Calculated properties

compound & case & method & remark & result \\
\hline
H-terminated Ge(100)-(2×1) (one H per dimer atom) & etch step (*Ge)2GeBr2 + HBr(g) → (*Ge)GeBr3 + *GeH (HBr breaking the Ge-Ge back bond; once the site has reacted with 1 HBr), simulation cell of 1.28 nm² & r²SCAN+rVV10 & its k-points omit Γ, so the gap may be too wide & vacuum-referenced highest occupied eigenvalue of the slab prior to the step -5.23 eV; slab LUMO energy vs. vacuum before the reaction step -3.74 eV; highest occupied energy level of the slab relative to vacuum after the reaction step and removal of any gaseous product -5.46 eV; lowest unoccupied eigenvalue of the reacted slab, referenced to the vacuum level, with no gas-phase products present -4.12 eV \\
α-cristobalite SiO2(101) with 4.9 single silanols per nm² & band of the Si-O stretch of O bonded to Hf and Si (mixed with the Hf-O stretch of O bonded to Hf and Si; one mode per cell) at the reacting site after the step O-HfBr3* + H2O → O-HfBr2(OH)* + HBr (earlier: HfBr4 binds at O-H and loses Br as HBr), 1.6 nm² cell & PBEsol & such values missed their lab check in r2SCAN+rVV10; the product may have lower forms & harmonic vibrational wavenumber ν̃ 1023 cm^-1 \\
structurally distorted (100)-oriented cubic TaN with a bare surface & C atom (bonded to H and 2 C; C-C 1.40 to 1.46 Å) of intact adsorbed Pt(MeCp)Me3, adsorbed at an areal density of 0.65/nm² & r²SCAN ΔSCF on r²SCAN+rVV10 geometries & its lab check passed, but had no case like this; the thin slab distorts; the surface is metastable, as it has a lower form; partly dissociated, with a bond stretched by over 18%; the slab is probably too thin, so it may be 0.4 eV off & C 1s binding energy (referenced to the Fermi level, calibrated to one measured line) 284.60 eV \\
CH$_3$NHCH$_2$CH$_2$N(CH$_3$)CH$_3$_ads → CH$_3$N(CH$_3$)CH$_2$CH$_2$NCH$_3$_ads + H_ads on aluminum-terminated NiAl(100) & - & r²SCAN+rVV10//rev-vdW-DF2 & the same calculation in rev-vdW-DF2 missed its lab check & activation energy (E$_a$) relative to the adsorbed reactant state 0.80 eV; energy of the activated complex relative to the reactant in the gas phase -1.43 eV \\